DFT results

cyclo[C(CH3)(SiI)CHCHCHCH]* splitting into cyclo[C(CH3)(Si)CHCHCHCH]* and I* on Si-terminated HfSi(210) (lattice axes b < c < a) by rev-vdW-DF2 (remark: not checked against measurements) -> energy change of the surface reaction, each species adsorbed on its own 0.17 eV
reaction HfH(cyclo[CCHCHCHCH])Cp(NH)* → HfH(cyclo[CCHCHCHCH])(Cp)* + NH* on Hf/N-terminated HfN(100) by r2SCAN+rVV10//rev-vdW-DF2 (remark: this method puts whole depositions too far uphill) -> energy change of the surface reaction, each species adsorbed on its own 1.52 eV
adsorbed HCl splitting into Cl* and H* on the Ni/Si-terminated NiSi (111) facet precovered with 6.9 Cl per nm², 1.16 nm² surface supercell by optB88-vdW//rev-vdW-DF2 (remark: not checked against measurements; the layer rearranges into a higher form than its reference, and a lower one may exist) -> energy change of the surface reaction, each species adsorbed on its own -0.41 eV
reaction of adsorbed SiH4 with adsorbed Cl to give adsorbed SiH3 and adsorbed HCl on Mo(321) pre-covered with 7.2 Cl atoms per nm², 1.11 nm² surface supercell by rev-vdW-DF2 (remark: not checked against measurements; an adsorbed state may be short-lived; it may split as it lands) -> energy change of the surface reaction, each species adsorbed on its own 0.55 eV
reaction Mo(OH)Cl4* + H* → MoCl4* + H2O* on Si-terminated Mo5Si3(110) by rev-vdW-DF2 (remark: this method puts whole depositions too far uphill; a bond is so stretched that an adsorbate may be little more than its pieces) -> energy change of the surface reaction, each species adsorbed on its own 0.62 eV
surface reaction Si3H8(ads) → SiH3SiH2SiH2(ads) + H(ads) on Co/Si-terminated CoSi(100) initially covered with 8.5 Cl adatoms per nm², 1.17 nm² surface supercell by RPBE//rev-vdW-DF2 (remark: not checked against measurements; the surface itself rearranges; it may split as it lands; the layer rearranges into a higher form than its reference, and a lower one may exist) -> energy change of the surface reaction, each species adsorbed on its own 1.58 eV
clean monoclinic WO3(001), reaction InMe3 → InMe2* + Me* (dissociative adsorption), surface cell area 1.08 nm² by r2SCAN+rVV10 (remark: not checked against measurements) -> reaction energy ΔE, separated reactants → product -0.87 eV
surface step CH3OH* → CH3* + OH* on Ir (111) precovered by 1.9 (Cp) per nm², 1.61 nm² surface supercell by rev-vdW-DF2 (remark: not checked against measurements; the layer has a lower arrangement that the search missed) -> energy change of the surface reaction, each species adsorbed on its own -0.21 eV
the reaction CH3OH* → CH2OH* + H* on Ru(10-15) precovered with 0.6 cymene per nm², 1.69 nm² cell, cymene: p-cymene by rev-vdW-DF2 (remark: not checked against measurements; the search may have missed a lower arrangement of the layer) -> energy change of the surface reaction, each species adsorbed on its own -0.60 eV
the reaction Pt(CH2CHCH2)* + O* → Pt(CH2CCH2)* + OH* on Pt(111) by rev-vdW-DF2 (remark: this method puts whole depositions too far uphill) -> energy change of the surface reaction, each species adsorbed on its own 0.30 eV
amorphous SiO2 with 4.1 OH per nm², reaction O-H* + O-V(NMe2)3* → (O)2V(NMe2)2* + HNMe2 (later ligand exchange; following O-H* + V(NMe2)4 → O-V(NMe2)3* + HNMe2; the grafted V is bonded to one O of the surface), 1.45 nm² cell by r2SCAN+rVV10 (remark: not checked against measurements; one patch of a glass that a learned potential made) -> reaction energy to the separated products 0.69 eV, reaction energy to separated products at the most favorable site found 0.52 eV, energy change of reaction up to the adsorbed products -0.05 eV, product desorption energy 0.74 eV
Cl transfer to the surface, SiCl2OC(CH3)(CHC(CH3)(O))* → SiClOC(CH3)(CHC(CH3)(O))* + Cl*, on Co/Si-terminated CoSi2(110) by r2SCAN+rVV10//rev-vdW-DF2 (remark: not checked against measurements) -> energy change of the surface reaction, each species adsorbed on its own -0.02 eV
otherwise Cl-covered Ge(001)-2×1, reaction Br* + H* → HBr(g) (recombinative desorption) at the two atoms of one dimer (Ge-Br and Sn-H), 2.56 nm² cell by r2SCAN+rVV10 (remark: not checked against measurements) -> reaction energy to the separated products 1.71 eV, energy change of reaction up to the adsorbed products 1.10 eV, product desorption energy 0.61 eV
bond-breaking step that turns adsorbed CNH into adsorbed CN plus hydrogen adatom on Si/Ti-terminated Ti5Si3(0001) by optB88-vdW//rev-vdW-DF2 (remark: not checked against measurements; the program warned about an electronic state; an adsorbed atom has sunk below the surface) -> energy change of the surface reaction, each species adsorbed on its own -1.01 eV
bond-breaking step that turns adsorbed CH3C(CH2)CH3 into adsorbed CH3C(CH)CH3 plus hydrogen adatom on Al/Ru-terminated RuAl(110) by optB88-vdW//rev-vdW-DF2 (remark: not checked against measurements) -> energy change of the surface reaction, each species adsorbed on its own -0.09 eV
bare rutile SnO2(110), ligand transfer O* + NbCl5 → O-NbCl4* + Cl*, which hands Cl to a top Sn atom (originally bonded to 5 O), 1.29 nm² cell by rev-vdW-DF2//r2SCAN+rVV10 (remark: not checked against measurements; sensitive to the slab's thickness) -> ΔE_rxn (separated reactants → product) -2.52 eV
clean InN(0001)-2×2 with In adatoms, reaction Si2H6(g) → SiH3* + SiH3* (dissociative adsorption; SiH3 goes to the In adatom and SiH3 to the In rest atom) at an adatom and the nearest rest atom (bare In and bare In), 1.30 nm² cell by RPBE//r2SCAN+rVV10 (remark: not checked against measurements; its electronic state is in doubt) -> reaction energy ΔE, separated reactants → product -0.19 eV
reaction Zr(CH3CH(CH2)CH3)Cl3* + H* → ZrCl3* + CH3CH(CH3)CH3* on Al-terminated D023-ZrAl3(110) by rev-vdW-DF2 (remark: this method puts whole depositions too far uphill) -> energy change of the surface reaction, each species adsorbed on its own 0.19 eV
elementary step SiClI3* → SiI3* + Cl* on Si-terminated MoSi2(10-11) (hexagonal phase) by r2SCAN+rVV10//rev-vdW-DF2 (remark: not checked against measurements; the surface itself rearranges; an adsorbate has partly split) -> energy change of the surface reaction, each species adsorbed on its own -1.58 eV
reaction Cu(CF3C(O)CC(CF3)O)(hfac)* → Cu(hfac)* + CF3C(O)CC(CF3)O* on Al/Cu-terminated η2-CuAl(001) (axes b < c < a), hfac: hexafluoroacetylacetonate by rev-vdW-DF2 (remark: this method puts whole depositions too far uphill) -> energy change of the surface reaction, each species adsorbed on its own -0.63 eV
dissociation of adsorbed SiHN(CH3)2 to adsorbed N(CH3)2 and SiH on Sc/Si-terminated ScSi(010) (c < a < b setting) by optB88-vdW//rev-vdW-DF2 (remark: not checked against measurements) -> energy change of the surface reaction, each species adsorbed on its own -0.46 eV
reaction Ni(iPr-amd)* → Ni* + iPr-amd* on Al-terminated Ni2Al3(10-11), iPr-amd: N,N'-diisopropylacetamidinate by r2SCAN+rVV10//rev-vdW-DF2 (remark: this method puts whole depositions too far uphill) -> energy change of the surface reaction, each species adsorbed on its own -0.02 eV
the reaction H2O* + F* → HF* + OH* on Rh(111) precovered with 11.9 F per nm², 1.01 nm² cell by RPBE//rev-vdW-DF2 (remark: not checked against measurements; an adsorbed state may be short-lived) -> energy change of the surface reaction, each species adsorbed on its own -0.60 eV
Cl loss from SiCl4* to give SiCl3* and Cl* on the Si-terminated (112) facet of tetragonal-phase WSi2 already carrying 2.4 O adatoms per nm², 1.24 nm² surface supercell by RPBE//rev-vdW-DF2 (remark: not checked against measurements; the layer rearranges into a lower form than its reference; the surface itself rearranges; the layer has a lower arrangement that the search missed) -> energy change of the surface reaction, each species adsorbed on its own -1.47 eV
clean InP(110), reaction Bi (adatom) + P (top layer) → Bi (top layer) + P (adatom) (an adatom's exchange into the top layer), 1.47 nm² cell by rev-vdW-DF2//r2SCAN+rVV10 (remark: not checked against measurements) -> energy of reaction 0.69 eV, energy of reaction to the product, lowest-energy site found 0.58 eV
Si0.5Ge0.5(100)-2×1 capped with one F per dimer atom, etch step H(g) → H (on its neighbour Si), with the surface's Ge-Si parted (the first reaction of H• near the Ge-Si dimer bond of (*Si)2(*SiF)GeF), near the site: one Si atom starts bonded to F at 1.59, Ge at 2.38, Ge at 2.39, Ge at 2.46 Å, 1.22 nm² cell by r2SCAN+rVV10 (remark: not checked against measurements; its electronic state is in doubt; one random arrangement of the alloy) -> ΔE_rxn (separated reactants → product) -1.33 eV
*Ta(CH3O)(NH2) + *H → *Ta(NH2) + *CH3OH step over N-terminated ε-phase TaN(10-11) by RPBE//rev-vdW-DF2 (remark: this method puts whole depositions too far uphill) -> energy change of the surface reaction, each species adsorbed on its own 2.13 eV
(0001)-oriented α-Al2O3 with a hydroxylated surface, 15.3 bridge-bonded OH per nm², reaction O-AlEt2* + O3 → O-AlEt(OOOEt)* (oxidant's insertion; following O-H* + AlEt3 → O-AlEt2* + C2H6; the grafted Al is bonded to one O and one OH of the surface), surface cell area 1.37 nm² by ωB97M-V//r2SCAN+rVV10 (remark: not checked against measurements) -> reaction energy ΔE, separated reactants → product -4.25 eV
β2 phase of the otherwise clean InAs(001)-(2×4) surface, reaction CH3* + H* → CH4(g) (recombinative desorption) at a threefold atom at the trench's edge and the dimer atom that it bears (In-CH3 and As-H), surface cell area 2.96 nm² by r2SCAN+rVV10 (remark: not checked against measurements) -> reaction energy to the separated products -0.33 eV, energy change of reaction up to the adsorbed products -0.54 eV, product desorption energy 0.21 eV
α-AlF3(01-12) at its fivefold site, ligand transfer F* + SiBr4 → Br* + SiFBr3, which hands Br to a top Al atom (originally bonded to 5 F), 1.92 nm² cell by RPBE//r2SCAN+rVV10 (remark: not checked against measurements; the ligand ends on another atom) -> reaction energy from the most stable bound state found to the separated products -0.16 eV
otherwise clean GaN(10-10) surface, reaction OH* + H* → O* + H2(g) (elimination from an adsorbed fragment; the group's H leaves with the other site's H, and its O atom bonds to that site) at two bonded surface atoms (Ga-OH and N-H), surface cell area 1.32 nm² by RPBE//r2SCAN+rVV10 (remark: not checked against measurements) -> reaction energy to the separated products 4.15 eV, energy change of reaction up to the adsorbed products 4.17 eV, product desorption energy -0.02 eV
(2×1)-reconstructed Ge(100) carrying one H on every dimer atom, etch step I(g) → I (on its neighbour Ge), with the surface's Ge-Ge (the named bond) parted, and Ge-H formed (the first reaction of I• near the Ge-Ge dimer bond of (*Ge)2(*GeH)GeI), surface unit cell of 1.28 nm² by HSE06-D3(BJ)//r2SCAN+rVV10 (remark: not checked against measurements; its electronic state is in doubt; without the halogen atom's spin-orbit coupling) -> ΔE_rxn (separated reactants → product) -1.21 eV